- Zr2HfC3 (Immm): PBEsol volume 13 Å³/atom